1. Mg₃Mn₂O₈ [Cmce]: HSE06 sizes of the largest moments within atomic spheres (Mn) 1.54 μB
2. Ac3CoMn2O9 [P-3m1]: HSE06 sizes of the largest moments within atomic spheres (Mn) 3.19 μB, sizes of the largest moments within atomic spheres (Co) 2.47 μB
3. LaCrRuO6 [P-1]: HSE06 sizes of the largest moments within atomic spheres (Cr) 1.68 μB, sizes of the largest moments within atomic spheres (Ru) 1.61 μB, sizes of the largest moments within atomic spheres (O) 0.16 μB
4. LiMnO₄P [Pnma]: HSE06 sizes of the largest moments within atomic spheres (Mn) 4.25 μB; vs experiment: ordered moment 5.2 μB (olivine, for Mn, neutron diffraction)